Computed values

We ran r²SCAN+rVV10 on melt-quenched amorphous Si₁₉C₅₃O₉H₁₉ (mass density 2.348 g cm⁻³) (remark: a learned potential made the glass; this method failed its lab check; its conductivities tend to be low) and found that its Allen-Feldman thermal conductivity (600 K) is 1.27 W/(m K). When melt-quenched amorphous (SnO₂)₀.₇₇₃(In₂O₃)₀.₁₄₇(Ga₂O₃)₀.₀₈ is calculated with r²SCAN+rVV10 (remark: a learned potential made the glass; this method failed its lab check; its conductivities tend to be low), the Allen-Feldman thermal conductivity (100 K) is 0.432 W/(m K), the Allen-Feldman thermal conductivity (150 K) is 0.575 W/(m K), the Allen-Feldman thermal conductivity (200 K) is 0.675 W/(m K), the Allen-Feldman thermal conductivity (250 K) is 0.745 W/(m K), the Allen-Feldman thermal conductivity (400 K) is 0.855 W/(m K) and the Allen-Feldman thermal conductivity (500 K) is 0.889 W/(m K). We ran r²SCAN+rVV10 on melt-quenched amorphous 57Bi₂O₃·29.9Al₂O₃·13.1GeO₂ (remark: a learned potential made the glass; this method failed its lab check; its conductivities tend to be low) and found that its Allen-Feldman thermal conductivity (100 K) is 0.279 W/(m K), its Allen-Feldman thermal conductivity (150 K) is 0.372 W/(m K), its Allen-Feldman thermal conductivity (200 K) is 0.438 W/(m K), its Allen-Feldman thermal conductivity (250 K) is 0.484 W/(m K), its Allen-Feldman thermal conductivity (400 K) is 0.556 W/(m K) and its Allen-Feldman thermal conductivity (500 K) is 0.578 W/(m K). When melt-quenched amorphous 44.6SiO₂·20.5Ta₂O₅·34.9HfO₂ is calculated with r²SCAN+rVV10 (remark: a learned potential made the glass; this method failed its lab check; its conductivities tend to be low), the Allen-Feldman thermal conductivity (100 K) is 0.311 W/(m K), the Allen-Feldman thermal conductivity (150 K) is 0.409 W/(m K), the Allen-Feldman thermal conductivity (200 K) is 0.479 W/(m K), the Allen-Feldman thermal conductivity (250 K) is 0.533 W/(m K), the Allen-Feldman thermal conductivity (400 K) is 0.632 W/(m K) and the Allen-Feldman thermal conductivity (500 K) is 0.668 W/(m K). When melt-quenched amorphous 46.8SnO₂·30.9SiO₂·16ZnO·6.4In₂O₃ is calculated with r²SCAN+rVV10 (remark: a learned potential made the glass; this method failed its lab check; its conductivities tend to be low), the Allen-Feldman thermal conductivity (100 K) is 0.398 W/(m K), the Allen-Feldman thermal conductivity (150 K) is 0.521 W/(m K), the Allen-Feldman thermal conductivity (200 K) is 0.602 W/(m K), the Allen-Feldman thermal conductivity (250 K) is 0.658 W/(m K), the Allen-Feldman thermal conductivity (400 K) is 0.747 W/(m K) and the Allen-Feldman thermal conductivity (500 K) is 0.775 W/(m K). When melt-quenched amorphous (In₂O₃)₀.₅₃₈(ZnO)₀.₃₀₈(SnO₂)₀.₁₅₄ is calculated with r²SCAN+rVV10 (remark: a learned potential made the glass; this method failed its lab check; its conductivities tend to be low), the Allen-Feldman thermal conductivity (100 K) is 0.443 W/(m K), the Allen-Feldman thermal conductivity (150 K) is 0.580 W/(m K), the Allen-Feldman thermal conductivity (200 K) is 0.674 W/(m K), the Allen-Feldman thermal conductivity (250 K) is 0.739 W/(m K), the Allen-Feldman thermal conductivity (400 K) is 0.834 W/(m K) and the Allen-Feldman thermal conductivity (500 K) is 0.862 W/(m K). When amorphous H32N31B22Si15 at 2.492 g/cm³ is calculated with r²SCAN+rVV10 (remark: a learned potential made the glass; this method failed its lab check; its conductivities tend to be low), the Allen-Feldman thermal conductivity (600 K) is 1.51 W/(m K). When melt-quenched amorphous In₁₇Ge₁₅Se₆₈ is calculated with r²SCAN+rVV10 (remark: a learned potential made the glass; this method failed its lab check; its conductivities tend to be low), the Allen-Feldman thermal conductivity (600 K) is 0.157 W/(m K). When melt-quenched amorphous Si₀.₅₇Ca₀.₄₃O₀.₉₃₈N₀.₄₂₁ is calculated with r²SCAN+rVV10 (remark: a learned potential made the glass; this method failed its lab check; its conductivities tend to be low), the Allen-Feldman thermal conductivity (600 K) is 1.04 W/(m K). When melt-quenched amorphous 67SiO₂·26.6ZnO·6.4Al₂O₃ is calculated with r²SCAN+rVV10 (remark: a learned potential made the glass; this method failed its lab check; its conductivities tend to be low), the Allen-Feldman thermal conductivity (600 K) is 0.944 W/(m K). We ran r²SCAN+rVV10 on melt-quenched amorphous (In₂O₃)₀.₅₀₄(SnO₂)₀.₄₉₆ (remark: a learned potential made the glass; this method failed its lab check; its conductivities tend to be low) and found that its Allen-Feldman thermal conductivity (100 K) is 0.445 W/(m K), its Allen-Feldman thermal conductivity (150 K) is 0.586 W/(m K), its Allen-Feldman thermal conductivity (200 K) is 0.685 W/(m K), its Allen-Feldman thermal conductivity (250 K) is 0.753 W/(m K), its Allen-Feldman thermal conductivity (400 K) is 0.857 W/(m K) and its Allen-Feldman thermal conductivity (500 K) is 0.887 W/(m K). When melt-quenched amorphous 89TiO₂·4.7Nb₂O₅·6.3PbO is calculated with r²SCAN+rVV10 (remark: a learned potential made the glass; this method failed its lab check; its conductivities tend to be low), the Allen-Feldman thermal conductivity (100 K) is 0.479 W/(m K), the Allen-Feldman thermal conductivity (150 K) is 0.707 W/(m K), the Allen-Feldman thermal conductivity (200 K) is 0.873 W/(m K), the Allen-Feldman thermal conductivity (250 K) is 0.993 W/(m K), the Allen-Feldman thermal conductivity (400 K) is 1.19 W/(m K) and the Allen-Feldman thermal conductivity (500 K) is 1.25 W/(m K). We ran r²SCAN+rVV10 on amorphous Si77Y23 oxide (remark: a learned potential made the glass; this method failed its lab check; its conductivities tend to be low) and found that its Allen-Feldman thermal conductivity (600 K) is 0.880 W/(m K). We ran r²SCAN+rVV10 on melt-quenched amorphous Ge₅Sb₅₈S₃₇ (remark: a learned potential made the glass; this method failed its lab check; its conductivities tend to be low) and found that its Allen-Feldman thermal conductivity (600 K) is 0.165 W/(m K). We ran r²SCAN+rVV10 on amorphous C43H26B23Si8 at 2.093 g/cm³ (remark: a learned potential made the glass; this method failed its lab check; its conductivities tend to be low) and found that its Allen-Feldman thermal conductivity (600 K) is 1.34 W/(m K). When amorphous Ti56Ta25Bi19 oxide is calculated with r²SCAN+rVV10 (remark: a learned potential made the glass; this method failed its lab check; its conductivities tend to be low), the Allen-Feldman thermal conductivity (600 K) is 0.970 W/(m K). We ran r²SCAN+rVV10 on melt-quenched amorphous 56.8Al₂O₃·30.5SiO₂·12.7Bi₂O₃ (remark: a learned potential made the glass; this method failed its lab check; its conductivities tend to be low) and found that its Allen-Feldman thermal conductivity (100 K) is 0.396 W/(m K), its Allen-Feldman thermal conductivity (150 K) is 0.614 W/(m K), its Allen-Feldman thermal conductivity (200 K) is 0.781 W/(m K), its Allen-Feldman thermal conductivity (250 K) is 0.904 W/(m K), its Allen-Feldman thermal conductivity (400 K) is 1.11 W/(m K) and its Allen-Feldman thermal conductivity (500 K) is 1.18 W/(m K). We ran r²SCAN+rVV10 on amorphous Ge44As20Te36 (remark: a learned potential made the glass; this method failed its lab check; its conductivities tend to be low) and found that its Allen-Feldman thermal conductivity (100 K) is 0.156 W/(m K), its Allen-Feldman thermal conductivity (150 K) is 0.165 W/(m K), its Allen-Feldman thermal conductivity (200 K) is 0.169 W/(m K), its Allen-Feldman thermal conductivity (250 K) is 0.170 W/(m K), its Allen-Feldman thermal conductivity (400 K) is 0.172 W/(m K) and its Allen-Feldman thermal conductivity (500 K) is 0.173 W/(m K). When melt-quenched amorphous 58.8TiO₂·17.6Ta₂O₅·23.5ZrO₂ is calculated with r²SCAN+rVV10 (remark: a learned potential made the glass; this method failed its lab check; its conductivities tend to be low), the Allen-Feldman thermal conductivity (600 K) is 1.08 W/(m K). We ran r²SCAN+rVV10 on melt-quenched amorphous Ge₃₄Sb₁₃Te₂₃S₃₀ (remark: a learned potential made the glass; this method failed its lab check; its conductivities tend to be low) and found that its Allen-Feldman thermal conductivity (600 K) is 0.181 W/(m K). When melt-quenched amorphous 42.7La₂O₃·16.2Ta₂O₅·29.1HfO₂·12Bi₂O₃ is calculated with r²SCAN+rVV10 (remark: a learned potential made the glass; this method failed its lab check; its conductivities tend to be low), the Allen-Feldman thermal conductivity (100 K) is 0.375 W/(m K), the Allen-Feldman thermal conductivity (150 K) is 0.498 W/(m K), the Allen-Feldman thermal conductivity (200 K) is 0.585 W/(m K), the Allen-Feldman thermal conductivity (250 K) is 0.645 W/(m K), the Allen-Feldman thermal conductivity (400 K) is 0.736 W/(m K) and the Allen-Feldman thermal conductivity (500 K) is 0.763 W/(m K). We ran r²SCAN+rVV10 on melt-quenched amorphous 37B₂O₃·42.5SiO₂·20.5TiO₂ (remark: a learned potential made the glass; this method failed its lab check; its conductivities tend to be low) and found that its Allen-Feldman thermal conductivity (600 K) is 0.834 W/(m K). We ran r²SCAN+rVV10 on melt-quenched amorphous Si₁₅Sb₂₁Te₆₄ (remark: a learned potential made the glass; this method failed its lab check; its conductivities tend to be low) and found that its Allen-Feldman thermal conductivity (600 K) is 0.127 W/(m K). We ran r²SCAN+rVV10 on melt-quenched amorphous (SnO₂)₀.₈(GeO₂)₀.₂ (remark: a learned potential made the glass; this method failed its lab check; its conductivities tend to be low) and found that its Allen-Feldman thermal conductivity (100 K) is 0.424 W/(m K), its Allen-Feldman thermal conductivity (150 K) is 0.566 W/(m K), its Allen-Feldman thermal conductivity (200 K) is 0.665 W/(m K), its Allen-Feldman thermal conductivity (250 K) is 0.734 W/(m K), its Allen-Feldman thermal conductivity (400 K) is 0.843 W/(m K) and its Allen-Feldman thermal conductivity (500 K) is 0.876 W/(m K). When melt-quenched amorphous Ga₁₂Ge₂₆As₃₁Se₃₁ is calculated with r²SCAN+rVV10 (remark: a learned potential made the glass; this method failed its lab check; its conductivities tend to be low), the Allen-Feldman thermal conductivity (100 K) is 0.181 W/(m K), the Allen-Feldman thermal conductivity (150 K) is 0.196 W/(m K), the Allen-Feldman thermal conductivity (200 K) is 0.202 W/(m K), the Allen-Feldman thermal conductivity (250 K) is 0.205 W/(m K), the Allen-Feldman thermal conductivity (400 K) is 0.209 W/(m K) and the Allen-Feldman thermal conductivity (500 K) is 0.210 W/(m K). When amorphous Ge19Se49S32 is calculated with r²SCAN+rVV10 (remark: a learned potential made the glass; this method failed its lab check; its conductivities tend to be low), the Allen-Feldman thermal conductivity (100 K) is 0.114 W/(m K), the Allen-Feldman thermal conductivity (150 K) is 0.121 W/(m K), the Allen-Feldman thermal conductivity (200 K) is 0.124 W/(m K), the Allen-Feldman thermal conductivity (250 K) is 0.126 W/(m K), the Allen-Feldman thermal conductivity (400 K) is 0.128 W/(m K) and the Allen-Feldman thermal conductivity (500 K) is 0.128 W/(m K). We ran r²SCAN+rVV10 on glassy Si–Al–O–N (24.5 at.% Si, 15.7 at.% Al, 34.7 at.% O and 25.1 at.% N) (remark: a learned potential made the glass; this method failed its lab check; its conductivities tend to be low) and found that its Allen-Feldman thermal conductivity (600 K) is 1.53 W/(m K). We ran r²SCAN+rVV10 on amorphous Si78Zr22 oxynitride with 55% N (remark: a learned potential made the glass; this method failed its lab check; its conductivities tend to be low) and found that its Allen-Feldman thermal conductivity (100 K) is 0.389 W/(m K), its Allen-Feldman thermal conductivity (150 K) is 0.580 W/(m K), its Allen-Feldman thermal conductivity (200 K) is 0.724 W/(m K), its Allen-Feldman thermal conductivity (250 K) is 0.834 W/(m K), its Allen-Feldman thermal conductivity (400 K) is 1.03 W/(m K) and its Allen-Feldman thermal conductivity (500 K) is 1.10 W/(m K). We ran r²SCAN+rVV10 on melt-quenched amorphous Si₆₄N₉H₂₇ (at.%, mass density 2.388 g cm⁻³) (remark: a learned potential made the glass; this method failed its lab check; its conductivities tend to be low) and found that its Allen-Feldman thermal conductivity (600 K) is 0.696 W/(m K). We ran r²SCAN+rVV10 on melt-quenched amorphous Ge₁₁Sb₁₀Te₇₉ (remark: a learned potential made the glass; this method failed its lab check; its conductivities tend to be low) and found that its Allen-Feldman thermal conductivity (600 K) is 0.139 W/(m K). We ran r²SCAN+rVV10 on melt-quenched amorphous Si₇₅C₁₇O₈ (mass density 2.451 g cm⁻³) (remark: a learned potential made the glass; this method failed its lab check; its conductivities tend to be low) and found that its Allen-Feldman thermal conductivity (600 K) is 0.814 W/(m K). When melt-quenched amorphous Si₀.₇₂Zr₀.₂₁Al₀.₀₇O₀.₄₀₅N₁.₀₄ is calculated with r²SCAN+rVV10 (remark: a learned potential made the glass; this method failed its lab check; its conductivities tend to be low), the Allen-Feldman thermal conductivity (600 K) is 1.31 W/(m K).